First-principles data

r²SCAN+rVV10 predicts that Ge-doped t-ZrO$_2$ (P42/nmc, 6.25% Ge on cation sites) (film constrained in plane to the (001) net of the polar phase, biaxially strained by -2%, own lowest-energy orientation, alloy modeled by one Zr$_{30}$Ge$_2$O$_{64}$ SQS) has a mean Born dynamical charge of Ge of 3.91 e, a mean Born dynamical charge of Zr of 5.44 e and a mean Born dynamical charge of O of -2.67 e.
r²SCAN+rVV10 predicts that monoclinic (P21/c) ZrO2 with Ge on 12.5% of the cation sites, with the dopants clustered on neighbouring sites (stress-free, Zr28Ge4O64 cell) (remark: the monoclinic phase is strongly distorted) has a mean Born dynamical charge of Ge of 4.51 e, a mean Born dynamical charge of Zr of 5.28 e and a mean Born dynamical charge of O of -2.59 e.
r²SCAN+rVV10 predicts that polar orthorhombic (Pca21) Hf0.5Zr0.5O2 with Ge on 18.8% of the cation sites (stress-free, one quasi-random Hf13Zr13Ge6O64 cell) (remark: the polar phase is strongly distorted; the cell is held, and may deform if free) has a mean Born dynamical charge of Ge of 4.36 e, a mean Born dynamical charge of Hf of 5.25 e, a mean Born dynamical charge of Zr of 5.29 e and a mean Born dynamical charge of O of -2.55 e.
r²SCAN+rVV10 gives polar orthorhombic (Pca21) Hf0.5Zr0.5O2 with Ge on 6.25% of the cation sites ((001) film at -3% biaxial strain, one quasi-random Hf15Zr15Ge2O64 cell) a mean Born dynamical charge of Ge of 4.17 e, a mean Born dynamical charge of Hf of 5.24 e, a mean Born dynamical charge of Zr of 5.34 e and a mean Born dynamical charge of O of -2.61 e.